1. clean (100)-oriented TiN surface, C atom (in C3H8N; bonded to 2 H, N and C) of the adsorbed product of the step Zr(NEtMe)4 → Zr(NEtMe)3* + NEtMe*, areal coverage of 0.86 per square nanometer: r2SCAN+rVV10 (remark: the product may have lower forms) interatomic distance between bonded C and H atoms 1.10 angstrom, interatomic distance between bonded C and N atoms 1.44 angstrom, C-C bond distance 1.53 angstrom, height relative to the topmost heavy atom of the surface before adsorption 2.8 angstrom
2. hexagonal lanthanum sesquioxide (#164), substitutional Sn on the La site, N↑ − N↓ equivalent to 1 μB at q = 0 and 0 μB at q = -1: DFT-HSE06 (remark: one charge is never the lowest (negative U); such energies were too low in their lab check) vertical emission energy for recombination of a conduction band electron with the defect in charge state 0 1.31 eV, vertical photoionization energy for electron emission from charge state -1 3.85 eV